Relaxed structures from a DFT study of cleavage through a sheet of B on N sites in the (10-10) plane of TaN (P-6m2); WC-type structure, 2.95 B per nm² or 1 per 4 primitive cells of the plane, neutral cell, cut between atomic planes 1.70 Å apart, with N outermost on one side and Ta on the other

They can include metastable forms, forms that only their symmetry keeps from distorting, and reference structures, such as a clean host or a free molecule. Many lattices were held, and may come from another functional. Learned potentials proposed many of the starting structures, and made any amorphous part.

A slab (1 B, 19 N and 20 Ta atoms), relaxed in r2SCAN with the first 8 atoms held:
40
Lattice="0 -5.8717 0 5.7692 -2.9358 0 0 0 23.5" pbc="T T F"
Ta 0 -4.404 11.335
Ta 2.885 -4.404 11.335
Ta 0 -1.468 11.335
Ta 2.885 -1.468 11.335
N 1.442 -5.872 12.183
N 4.327 -5.872 12.183
N 1.442 -2.936 12.183
N 4.327 -2.936 12.183
B 0 0 5.753
N 2.906 -5.872 6.013
N 2.863 -2.936 6.013
N 0 -2.936 6.24
Ta 4.317 -7.336 6.429
Ta 1.452 -4.4 6.429
Ta 4.317 -4.408 6.429
Ta 1.452 -1.472 6.429
Ta 0 -2.936 8.743
Ta 2.88 -5.872 8.773
Ta 2.889 -2.936 8.773
Ta 0 0 8.751
N 4.333 -7.34 9.652
N 1.437 -4.404 9.652
N 4.333 -4.403 9.652
N 1.437 -1.467 9.652
Ta 2.885 -5.872 13.888
Ta 0 -2.936 13.886
Ta 2.885 -2.936 13.888
Ta 0 0 13.887
N 4.327 -7.34 14.729
N 1.442 -4.404 14.729
N 4.327 -4.404 14.729
N 1.442 -1.468 14.729
Ta 0 -4.404 16.487
Ta 2.885 -4.404 16.488
Ta 0 -1.468 16.487
Ta 2.885 -1.468 16.488
N 1.442 -5.872 17.087
N 4.327 -5.872 17.087
N 1.442 -2.936 17.087
N 4.327 -2.936 17.087

A periodic cell of the crystal with a sheet of the guest (1 B, 19 N and 20 Ta atoms), relaxed in r2SCAN with its height free:
40
Lattice="0 -5.8717 0 5.7692 -2.9358 0 0 -1.4679 12.7736" pbc="T T T"
Ta 2.887 -7.34 0.871
Ta 5.767 -7.34 0.871
Ta 2.886 -4.404 0.854
Ta 5.768 -4.404 0.854
N 1.443 -5.872 1.724
N 4.327 -5.864 1.736
N 1.442 -2.936 1.724
N 4.327 -2.943 1.736
Ta 0 -5.874 3.413
Ta 2.885 -5.87 3.413
Ta 0 -2.934 3.413
Ta 2.885 -2.938 3.413
N 4.327 -7.34 4.264
N 1.442 -4.404 4.262
N 4.327 -4.403 4.264
N 1.442 -1.468 4.262
Ta 2.885 -7.341 5.957
Ta 0 -4.405 5.957
Ta 2.884 -4.403 5.957
Ta 0 -1.467 5.957
N 4.327 -8.808 6.805
N 1.443 -5.872 6.802
N 4.327 -5.871 6.803
N 1.441 -2.936 6.802
Ta 5.768 -8.808 8.509
Ta 2.884 -5.872 8.496
Ta 0.001 -2.936 8.496
Ta 2.886 -2.936 8.509
N 1.442 -7.34 9.336
N 4.327 -7.329 9.34
N 1.442 -4.404 9.336
N 4.327 -4.413 9.34
Ta 2.888 -7.336 11.066
Ta 5.765 -7.336 11.066
Ta 2.888 -4.408 11.067
Ta 5.766 -4.408 11.067
B 4.327 -8.807 11.921
N 1.446 -5.872 11.945
N 4.327 -5.872 11.916
N 1.439 -2.936 11.945
